Computed values

* NbWMo2Te8 (space group Pm), antimony atom occupying a tellurium lattice site (site 7 of 8), on 1 of 32 sublattice sites: HSE06+D3(BJ) (remark: doubtful: it includes the strain energy of another functional's geometry) energy of substitution 0.82 eV
* AgCu2Zn3 (110) (space group P4/mmm), t_film = 8.0 Å: hybrid DFT (HSE06) (remark: doubtful: it includes the strain energy of another functional's geometry) specific surface energy 1.16 J m⁻²
* CdPo (110) (space group F-43m), t_film = 9.5 Å: N12-SX ionisation energy 5.06 eV
* TiNi2Cu (space group P4/mmm), platinum atom occupying a nickel lattice site, 25% Pt-doped: r²SCAN-L density of states N(E) averaged over approximately EF ± 0.4 eV 0.497 states/eV per atom
* Ca2AsH (space group P4/nmm): DFT-LDA (remark: doubtful: it includes the strain energy of another functional's geometry) formation energy -1.07 eV per atom
* Cd5ZnS4Te2 (space group P3m1): hybrid DFT (HSE06) computed largest energy gap near the Fermi level 0.680 eV, computed HOMO-LUMO gap 0.680 eV
* ZrCu5Al7 (space group C2), neutral zirconium-on-aluminum antisite defect (next to 9 Al, 4 Cu and 1 Zr), 26-atom simulation cell: DFT (r2SCAN) density of states N(E) averaged over approximately EF ± 0.4 eV 0.313 states/eV per atom
* CuMoO4 (space group Cmcm): PET-OMat-S (machine-learned potential) compression modulus 53 GPa [measured: CuMoO4 (α, P-1): bulk modulus = 67 GPa (powder, second-order Birch-Murnaghan fit, B0' fixed at 4, high-pressure XRD)]
* Hf3C2Si (space group P63/mmc), Mo substituting for Hf (3-fold site), 1 in 18: hybrid DFT (HSE06) density of states N(E) averaged over approximately EF ± 0.4 eV 0.238 states/eV per atom
* Cs2KIrH6 (space group Fm-3m), (110) surface, 12.4 Å film: MGGAC computed lowest direct bandgap 2.767 eV
* HfPd5Cu2 (space group I4/mmm), (100) surface, 10.0 Å film: DFT (r2SCAN) specific surface energy 1.85 J m⁻²
* Ti2Ni-type Hf2Rh, neutral hafnium-on-rhodium antisite defect, 24-atom simulation cell: WC density of states N(E) averaged over approximately EF ± 0.4 eV 0.882 states/eV per atom
* Ca2SiO4 (001) (space group C2/c), t_film = 8.9 Å: HISS electron affinity 1.94 eV
* Cs2AuCdO (010) (space group P2_1/m), t_film = 7.3 Å: DFT (PBEsol) WF 2.53 eV
* Zr2Ti2C3 (space group C2/m): DFT (PBEsol) lowest ω_opt(Γ) (< 0 if imaginary) 194.1 cm^-1
* ordered AlP0.25As0.75 (11-20) (space group P3m1), t_film = 9.9 Å: hybrid DFT (HSE06) computed electronic band gap 2.32 eV
* RuCoNi6Si8 (space group Pm): DFT (PBEsol) density of states N(E) averaged over approximately EF ± 0.4 eV 0.297 states/eV per atom
* RhCo2Ni (space group P3m1), (11-20) surface, 5.1 Å film: DFT (PBEsol) magnetization M 1.33 Bohr magnetons per atom
* NbPt3 (space group P21/m), Mn substituting for Pt (site 1 of 4), 8.33% Mn: DFT-LDA density of states N(E) averaged over approximately EF ± 0.4 eV 0.580 states/eV per atom, spin polarisation near the Fermi level -14.79 %, net spin magnetization integrated over the cell 3.232 μB, maximum atom-resolved spin moment 3.304 μB
* Ti2Co (space group Fd-3m), W substituting for Ti (6-fold site), 1 in 16: DFT (r2SCAN) density of states N(E) averaged over approximately EF ± 0.4 eV 1.132 states/eV per atom
* Y2AuCuSi2 (space group P-6m2), nickel atom occupying a copper lattice site, on 1 of 4 sublattice sites: r²SCAN+rVV10 energy of substitution -0.34 eV
* MgCoF5 (space group C2/c), neutral missing magnesium atom, 28-atom simulation cell: DFT (PBEsol) (remark: not the ground state) computed HOMO-LUMO gap 0.000 eV
* geikielite (MgTiO3) (space group R-3), silver atom occupying a magnesium lattice site, on 1 of 8 sublattice sites: PET-OMat-S (machine-learned potential) energy of substitution 6.25 eV
* CaHf4Zn5 (110) (space group P4/mmm), t_film = 7.0 Å: PET-OMAD-S (machine-learned potential) specific surface energy 1.53 J m⁻²
* TaSe2 (space group P-6m2), W substituting for Ta (site 2 of 3), 1 in 16: r²SCAN+D3(BJ) (remark: doubtful: the cells may differ in a second way, such as a distortion that only some of them made, so their differences needn't come from the stated change) density of states N(E) averaged over approximately EF ± 0.4 eV 0.589 states/eV per atom
* ordered Si1.25Ge1.75N4 (space group P1), neutral missing nitrogen atom (site 14 of 16), 28-atom simulation cell: DFT (PBEsol) (remark: doubtful) net spin magnetization integrated over the cell 0.498 μB, maximum atom-resolved spin moment 0.117 μB
* TaVRuAl (space group F-43m): DFT-LDA density of states N(E) averaged over approximately EF ± 0.2 eV 0.643 states/eV per atom, mean magnitude of the group velocity on the Fermi surface 2.302 10⁵ m/s, spin polarisation near the Fermi level -2.90 %, maximum atom-resolved spin moment 1.748 μB
* AlB2 (10-11) (space group P6/mmm), t_film = 18.3 Å: r²SCAN+D3(BJ)-ATM computed electronic band gap 0.00 eV
* AlB2-type YB2, potassium atom occupying an yttrium lattice site, on 1 of 8 sublattice sites: DFT (PBEsol) density of states N(E) averaged over approximately EF ± 0.4 eV 0.385 states/eV per atom
* ScAsSe (space group Pnma), (001) surface, 4.5 Å film: TASK ionisation energy 5.44 eV
* KMnCl3 (space group P4/mbm), (101) surface, 8.1 Å film: SCAN+rVV10 (remark: not the ground state) ionisation energy 6.94 eV
* SnHgMg2S3Te (space group Imm2): hybrid DFT (HSE06) density of states N(E) averaged over approximately EF ± 0.4 eV 0.105 states/eV per atom